Task: estimate the DFT (r2SCAN) result for Ta2RuPt (Cmmm) (on the lattice of V2RuPt).
Answer: density of states within about 0.4 eV of the Fermi level 0.478 states/eV per atom

Task: estimate the BEEF-vdW result for orthorhombic Pd2AgCu3 (Fddd, No. 70).
Answer: density of states within about 0.4 eV of the Fermi level 0.364 states/eV per atom and energy relative to the I4/mmm structure 27.17 meV/atom

Task: estimate the LAK result for monoclinic Ti8C2N3 (C2/m, No. 12) (under an applied pressure of 12 GPa).
Answer: density of states within about 0.4 eV of the Fermi level 0.470 states/eV per atom

Q: What does TASK give for orthorhombic Ag12CuAu (Cmmm, No. 65) (uniaxial strain ∥ [100]: +1%)?
A: The density of states within about 0.4 eV of the Fermi level is 0.234 states/eV per atom.

Task: estimate the hybrid DFT (HSE06) result for rhombohedral TaTi3Si4C8 (R3m, No. 160) (under an applied pressure of 6 GPa).
Answer: density of states within about 0.4 eV of the Fermi level 0.125 states/eV per atom

Task: estimate the DFT (r2SCAN) result for trigonal CrCo3Sb4 (P-3m1, No. 164) (120° spin spiral).
Answer: density of states within about 0.4 eV of the Fermi level 0.562 states/eV per atom and largest spin moment on one atom 3.050 μB

Task: estimate the DFT (PBEsol) result for HfTi2Cr2N5 (R3m) (R3m order with 30% unlike pairs) (remark: not the ground state).
Answer: density of states within about 0.4 eV of the Fermi level 0.410 states/eV per atom, spin polarisation near the Fermi level 5.11 %, largest spin moment on one atom 2.188 μB and energy relative to the R-3m order 12.05 meV/atom

Q: What does rev-vdW-DF2 give for NbV2S2Se4 (P3m1) (no spin) (remark: doubtful: the average over energy may be far from the value at the Fermi level itself, and can even change the other way)?
A: The density of states within about 0.4 eV of the Fermi level is 0.776 states/eV per atom.

Task: estimate the rev-vdW-DF2 result for Sn5S6Te4 (P3m1) (+1.6% biaxial strain in the (0001) plane, other dimensions held).
Answer: density of states within about 0.4 eV of the Fermi level 0.384 states/eV per atom and mean in-plane stress, positive in tension 1.499 GPa

Q: What does mBEEF give for orthorhombic Cr3Rh13 (Amm2, No. 38) (under an applied pressure of 8 GPa)?
A: The density of states within about 0.4 eV of the Fermi level is 0.984 states/eV per atom and the spin polarisation near the Fermi level is 11.86 %.

Task: estimate the WC result for cubic La6BiSe8 (Fm-3m, No. 225).
Answer: density of states within about 0.4 eV of the Fermi level 0.542 states/eV per atom

Q: What does HISS give for orthorhombic Co6CdHg2Si3 (Cmmm, No. 65) (remark: doubtful: a missing or small moment may come from starting with too little spin, or none)?
A: The density of states within about 0.4 eV of the Fermi level is 0.317 states/eV per atom.

Q: What does MS0 give for tetragonal GdCo2Ge2 (I4/mmm, No. 139)?
A: The density of states within about 0.4 eV of the Fermi level is 0.397 states/eV per atom and the largest spin moment on one atom is 6.938 μB.

Task: estimate the DFT (PBEsol) result for PtAuAg10 (Cm).
Answer: density of states within about 0.4 eV of the Fermi level 0.293 states/eV per atom

Q: What does DFT (r2SCAN) give for triclinic Sc4CSeS2 (P-1, No. 2) (-1.2% biaxial strain parallel to (001))?
A: The density of states within about 0.4 eV of the Fermi level is 0.311 states/eV per atom, the energy relative to the unstrained cell is 3.473 meV/atom and the mean in-plane stress, positive in tension is -2.749 GPa.

Q: What does DFT (PBEsol) give for orthorhombic CrIn2Se2S2 (Imma, No. 74) (treated as non-magnetic)?
A: The density of states within about 0.4 eV of the Fermi level is 0.801 states/eV per atom and the energy relative to the ferromagnetic start is 814.2 meV per Cr atom.

Q: What does DFT (r2SCAN) give for PbSn2HgTe4 (Imma) (Imma order with 62% unlike pairs)?
A: The density of states within about 0.4 eV of the Fermi level is 0.325 states/eV per atom and the energy relative to the P2/m order is 1.613 meV/atom.

Task: estimate the r²SCAN+D3(BJ)-ATM result for Ti8AgPdZn2 (I4/mmm) (+1% uniaxial strain along [001], other dimensions held).
Answer: density of states within about 0.4 eV of the Fermi level 0.675 states/eV per atom, energy relative to the unstrained cell 0.778 meV/atom and uniaxial stress, positive in tension 1.567 GPa

Task: estimate the DFT (r2SCAN) result for Zr6FeCd5 (Immm) (at 4 GPa).
Answer: density of states within about 0.4 eV of the Fermi level 0.659 states/eV per atom

Task: estimate the DFT (r2SCAN) result for orthorhombic InSb (Pmna, No. 53) (uniaxial strain ∥ [001]: +1.5%).
Answer: density of states within about 0.4 eV of the Fermi level 0.508 states/eV per atom, energy relative to the unstrained cell 1.684 meV/atom and uniaxial stress, positive in tension 1.348 GPa

Q: What does DFT (r2SCAN) give for MnNi2As (P4/mmm) (-0.8% biaxial strain in the (001) plane)?
A: The density of states within about 0.4 eV of the Fermi level is 0.564 states/eV per atom, the spin polarisation near the Fermi level is -18.88 % and the largest spin moment on one atom is 3.676 μB.

Q: What does optB86b-vdW give for cubic SiTe2 (Pa-3, No. 205) (uniaxial strain ∥ [111]: +1.6%)?
A: The density of states within about 0.4 eV of the Fermi level is 0.602 states/eV per atom.

Q: What does DFT (PBEsol) give for tetragonal Mg3WCu12 (P4/mmm, No. 123)?
A: The density of states within about 0.4 eV of the Fermi level is 0.525 states/eV per atom.

Task: estimate the DFT (PBEsol) result for tetragonal Ba2MnZn2As2O2 (I4/mmm, No. 139) (↑↓↑↓ spin stacking of (101) planes).
Answer: density of states within about 0.4 eV of the Fermi level 0.215 states/eV per atom, largest spin moment on one atom 4.106 μB and energy relative to the ferromagnetic start 33.16 meV per Mn atom